First-principles data

[r2SCAN+rVV10//rev-vdW-DF2] SiH₃F surface species on C54-TiSi₂(131) with Si and Ti in the outermost layer (axis lengths a < b < c) (remark: the same calculation in rev-vdW-DF2 missed its lab check on binding energies): Gibbs free energy change on adsorption (harmonic) at 200 °C and 10 Pa = -0.19 eV, Gibbs free energy change on adsorption (harmonic) at 300 °C and 10 Pa = 0.06 eV, Gibbs free energy change on adsorption (harmonic) at 400 °C and 10 Pa = 0.30 eV
[r2SCAN meta-GGA] ScOsGe (P-62m), r2SCAN structure: ballistic conductance per unit area across the (0001) plane = 0.440 ×10¹⁵ S/m², ballistic conductance per unit area across the (10-10) plane = 0.0661 ×10¹⁵ S/m², ballistic conductance per unit area across the (11-20) plane = 0.0667 ×10¹⁵ S/m², ballistic conductance per unit area across the (10-11) plane = 0.382 ×10¹⁵ S/m²